Computed values

Formula  Case  Theory  Result
gaseous C2HF5  name: pentafluoroethane  ωB97M-V//ωB97X-D3(BJ)  F 2p share of the orbital emptied by vertical ionization 63 %; C 2p share of the orbital emptied by vertical ionization 21 %; H 1s share of the orbital emptied by vertical ionization 9 %; root-mean-square radius of the orbital emptied by vertical ionization 1.6 Å
gaseous CHF2CF2CHF2  name: 1,1,2,2,3,3-hexafluoropropane  ωB97M-V//ωB97X-D3(BJ)  F 2p share of the orbital emptied by vertical ionization 56 %; C 2p share of the orbital emptied by vertical ionization 32 %; H 1s share of the orbital emptied by vertical ionization 6 %; share of the orbital emptied by vertical ionization that lies outside the free atoms' occupied shells 5 %; root-mean-square radius of the orbital emptied by vertical ionization 1.8 Å
gaseous AuF3  name: gold trifluoride  ωB97M-V//ωB97X-D3(BJ)  F 2p share of the orbital emptied by vertical ionization 64 %; Au 5d share of the orbital emptied by vertical ionization 35 %; root-mean-square radius of the orbital emptied by vertical ionization 1.7 Å
gaseous LaF3  name: lanthanum trifluoride  ωB97M-V//ωB97X-D3(BJ)  F 2p share of the orbital emptied by vertical ionization 93 %; La 5p share of the orbital emptied by vertical ionization 5 %; root-mean-square radius of the orbital emptied by vertical ionization 2.2 Å
gaseous GaF3  name: gallium trifluoride  ωB97M-V//ωB97X-D3(BJ)  F 2p share of the orbital emptied by vertical ionization 100 %; root-mean-square radius of the orbital emptied by vertical ionization 1.9 Å
gaseous Ta(CF3)F4  name: tetrafluoro(trifluoromethyl)tantalum  ωB97M-V//ωB97X-D3(BJ)  F 2p share of the orbital emptied by vertical ionization 47 %; C 2p share of the orbital emptied by vertical ionization 21 %; Ta 5d share of the orbital emptied by vertical ionization 13 %; C 2s share of the orbital emptied by vertical ionization 11 %; share of the orbital emptied by vertical ionization that lies outside the free atoms' occupied shells 5 %; root-mean-square radius of the orbital emptied by vertical ionization 1.6 Å
gaseous XeF4  name: xenon tetrafluoride  ωB97M-V//ωB97X-D3(BJ)  F 2p share of the orbital emptied by vertical ionization 59 %; Xe 5p share of the orbital emptied by vertical ionization 38 %; root-mean-square radius of the orbital emptied by vertical ionization 1.8 Å
gaseous SnF4(NH3)  name: amminetetrafluorotin  ωB97M-V//ωB97X-D3(BJ)  F 2p share of the orbital emptied by vertical ionization 48 %; N 2p share of the orbital emptied by vertical ionization 45 %; root-mean-square radius of the orbital emptied by vertical ionization 1.9 Å
gaseous ZrF4(CO)  name: carbonyltetrafluorozirconium  ωB97M-V//ωB97X-D3(BJ)  F 2p share of the orbital emptied by vertical ionization 70 %; C 2s share of the orbital emptied by vertical ionization 17 %; C 2p share of the orbital emptied by vertical ionization 8 %; root-mean-square radius of the orbital emptied by vertical ionization 2.0 Å
gaseous SF3Cl  name: chlorotrifluorosulfur  ωB97M-V//ωB97X-D3(BJ)  F 2p share of the orbital emptied by vertical ionization 46 %; S 3p share of the orbital emptied by vertical ionization 22 %; S 3s share of the orbital emptied by vertical ionization 16 %; Cl 3p share of the orbital emptied by vertical ionization 13 %; root-mean-square radius of the orbital emptied by vertical ionization 1.7 Å
gaseous WF6  name: tungsten hexafluoride  ωB97M-V//ωB97X-D3(BJ)  F 2p share of the orbital emptied by vertical ionization 100 %; root-mean-square radius of the orbital emptied by vertical ionization 1.9 Å
gaseous ScF3  name: scandium trifluoride  ωB97M-V//ωB97X-D3(BJ)  F 2p share of the orbital emptied by vertical ionization 100 %; root-mean-square radius of the orbital emptied by vertical ionization 2.0 Å
gaseous ZrF4(NCMe)  name: (acetonitrile)tetrafluorozirconium  ωB97M-V//ωB97X-D3(BJ)  F 2p share of the orbital emptied by vertical ionization 55 %; N 2p share of the orbital emptied by vertical ionization 22 %; C 2p share of the orbital emptied by vertical ionization 18 %; root-mean-square radius of the orbital emptied by vertical ionization 2.5 Å
gaseous AlH2(CF3)  name: dihydrido(trifluoromethyl)aluminium  ωB97M-V//ωB97X-D3(BJ)  F 2p share of the orbital emptied by vertical ionization 35 %; C 2p share of the orbital emptied by vertical ionization 19 %; H 1s share of the orbital emptied by vertical ionization 16 %; Al 3p share of the orbital emptied by vertical ionization 15 %; C 2s share of the orbital emptied by vertical ionization 10 %; share of the orbital emptied by vertical ionization that lies outside the free atoms' occupied shells 5 %
gaseous GeHF3  name: trifluorogermane  ωB97M-V//ωB97X-D3(BJ)  F 2p share of the orbital emptied by vertical ionization 60 %; H 1s share of the orbital emptied by vertical ionization 31 %; root-mean-square radius of the orbital emptied by vertical ionization 1.7 Å